According to HSE12, the (110) surface of Nb4Mo (I4/m) (15.4 Å film) has a theoretical E<sub>g</sub> of 0.0 eV.
According to GGA-PBEsol, the (100) surface of Rh3Ni7 (C2/m) (12.7 Å film) has a theoretical E<sub>g</sub> of 0.0 eV.
At the HSE06 hybrid DFT level, a (100)-oriented surface of tetragonal CdSn<sub>2</sub>Te<sub>3</sub> (I4/mmm) (thickness t = 4.4 Å) shows a theoretical E<sub>g</sub> of 1.4 eV.
According to HSE12, a (10-10)-oriented surface of trigonal Ca<sub>2</sub>PbBr<sub>6</sub> (P-31m) (thickness t = 12.6 Å) has a theoretical E<sub>g</sub> of 4.9 eV.
At the HLE17 level, orthorhombic La<sub>2</sub>Y<sub>3</sub>Bi<sub>4</sub>Sb (Imm2) (remark: doubtful: the gap is so narrow that the bands may be crossed or inverted) shows a theoretical E<sub>g</sub> of 0.1 eV.
According to HSEsol, the (100) surface of Ta2Au (Fmmm) (9.1 Å film) has a theoretical E<sub>g</sub> of 0.0 eV.
At the GGA-PBEsol level, Sn3Ge4C (P3m1) shows a theoretical E<sub>g</sub> of 0.0 eV.
According to PBEsol+DMFT, the (001) surface of Hf2Mo2C3 (C2/m) (5.2 Å film) has a theoretical E<sub>g</sub> of 0.0 eV.
At the DD-RSH-CAM level, monoclinic LiCa<sub>2</sub>NSe (C2/m) shows a theoretical E<sub>g</sub> of 2.1 eV.
According to HSE06 hybrid DFT, monoclinic CaYCuTe<sub>3</sub> (P2<sub>1</sub>/m) has a theoretical E<sub>g</sub> of 1.1 eV.
According to r²SCAN+rVV10, a nanosheet of orthorhombic SnSi<sub>4</sub>C<sub>3</sub>Ge<sub>2</sub> (Imm2) (layer number N = 1) has a theoretical E<sub>g</sub> of 0.0 eV.
According to GGA-PBEsol, a (100)-oriented surface of tetragonal Mg<sub>5</sub>Sc<sub>4</sub> (I4/mmm) (thickness t = 9.4 Å) has a theoretical E<sub>g</sub> of 0.0 eV.
According to r2SCAN meta-GGA, tetragonal SrCaSb (I4/mmm) has a theoretical E<sub>g</sub> of 0.4 eV.
According to HSE06 hybrid DFT, a (110)-oriented surface of tetragonal Sc<sub>2</sub>Zr<sub>2</sub>Ag (I4/mmm) (thickness t = 6.7 Å) has a theoretical E<sub>g</sub> of 0.0 eV.
At the HSE06 hybrid DFT level, the (110) surface plane of Fr₂NaAlCl₆ (Fm3̄m, cubic) (14.6 Å film) shows a theoretical E<sub>g</sub> of 5.0 eV.
At the HSE06 hybrid DFT level, a (001)-oriented surface of orthorhombic TaPt<sub>2</sub> (Pnma) (thickness t = 8.5 Å) shows a theoretical E<sub>g</sub> of 0.0 eV.
According to HSE06 hybrid DFT, a (10-10)-oriented surface of hexagonal Sc<sub>6</sub>RuGa<sub>2</sub> (P-62m) (thickness t = 13.2 Å) has a theoretical E<sub>g</sub> of 0.0 eV.
At the r2SCAN meta-GGA level, a (100)-oriented surface of tetragonal Rb<sub>4</sub>GaI<sub>5</sub> (I4) (thickness t = 22.5 Å) shows a theoretical E<sub>g</sub> of 3.5 eV.
At the HSE12 level, trigonal RhPt<sub>2</sub>Ga<sub>2</sub> (P-3m1) shows a theoretical E<sub>g</sub> of 0.0 eV.
At the GGA-PBEsol level, a (001)-oriented surface of orthorhombic Sc<sub>2</sub>InN<sub>3</sub> (Cmcm) (thickness t = 9.1 Å) shows a theoretical E<sub>g</sub> of 1.5 eV.
According to vdW-DF2, a (10-10)-oriented surface of hexagonal ScZrIn (P6<sub>3</sub>/mmc) (thickness t = 13.0 Å) has a theoretical E<sub>g</sub> of 0.0 eV.
According to HISS, a (001)-oriented surface of orthorhombic SnS (tin(II) sulfide) (P2<sub>1</sub>2<sub>1</sub>2<sub>1</sub>) (thickness t = 19.4 Å) has a theoretical E<sub>g</sub> of 1.2 eV. Experiment gives bulk SnS (Pnma) a band gap of 1.1 eV.
At the HSEsol level, the (010) surface of NiCuAl (Cmcm) (17.6 Å film) shows a theoretical E<sub>g</sub> of 0.0 eV.
At the HSE06 hybrid DFT level, rhombohedral Rb<sub>2</sub>ScAgF<sub>6</sub> (R-3) shows a theoretical E<sub>g</sub> of 5.3 eV.
At the sX-LDA level, BeZn4S5 (I-4m2) shows a theoretical E<sub>g</sub> of 3.5 eV.
According to GGA-PBEsol, a (110)-oriented surface of orthorhombic MgVO<sub>3</sub> (Cmcm) (thickness t = 18.6 Å) has a theoretical E<sub>g</sub> of 0.4 eV.
According to r2SCAN meta-GGA, hexagonal NbRuCo (P6<sub>3</sub>/mmc) has a theoretical E<sub>g</sub> of 0.0 eV.
According to GGA-PBEsol, the (11-20) surface of Ga3Al2P2Sb3 (R3m) (6.2 Å film) (remark: doubtful: the gap is so narrow that the bands may be crossed or inverted) has a theoretical E<sub>g</sub> of 0.1 eV.
At the HSE06 hybrid DFT level, a (11-20)-oriented surface of trigonal RbMgSbBr<sub>6</sub> (P312) (thickness t = 14.1 Å) shows a theoretical E<sub>g</sub> of 3.7 eV.
At the r²SCAN+SOC level, monoclinic RbAg<sub>3</sub>Se<sub>2</sub> (C2/m) shows a theoretical E<sub>g</sub> of 0.4 eV.
At the HISS level, monoclinic ZrTi<sub>3</sub>S<sub>4</sub>Se<sub>4</sub> (Cm) shows a theoretical E<sub>g</sub> of 0.7 eV.
At the r2SCAN meta-GGA level, the (001) surface of Ag8In (I4/mmm) (8.3 Å film) shows a theoretical E<sub>g</sub> of 0.0 eV.